Simulation summary

bare W(110) slab, surface W atom (bonded to 10 W, and to S of the adsorbate; level with the adsorbate-free surface's top heavy atom; one of 3 alike) beside reacted SOCl2 (split into S (on W), O (on W) and 2 × Cl (on W)), adsorption density 0.88 nm⁻² by r2SCAN ΔSCF on r2SCAN+rVV10 geometries (remark: its lab check passed, but had no case like this; other products may be lower) → core-level W 4f7/2 binding energy (from the Fermi level, calibrated to one measured line) 31.27 eV, core-level W 4f7/2 binding-energy shift (relative to the substrate's own line) -0.12 eV, initial-state part of the W 4f7/2 shift (relative to the substrate's own line) 0.00 eV, final-state (screening) part of the W 4f7/2 shift (relative to the substrate's own line) -0.12 eV